YMoO3 (Pnma) was studied in Boltzmann equation in the hybrid HSE06, where its HSE06 coherence fraction κC/(κP + κC) at 300 K equals 22.51 % and its mean phonon Γ/ω (HSE06, 300 K) equals 4.4 %.

Ba1 O5 Sn2 (Pbam) was studied in Boltzmann equation in the hybrid HSE06, where its HSE06 coherence fraction κC/(κP + κC) at 300 K equals 4.68 %, its HSE06 Boltzmann-transport lattice thermal conductivity anisotropy (highest/lowest direction) at 300 K equals 1.52, its lattice thermal conductivity along the least conductive direction at 300 K (BTE, HSE06) equals 6.18 W m⁻¹ K⁻¹, its mean phonon Γ/ω (HSE06, 300 K) equals 1.4 % and its HSE06-BTE ⟨κl⟩ at 300 K equals 8.22 W m⁻¹ K⁻¹.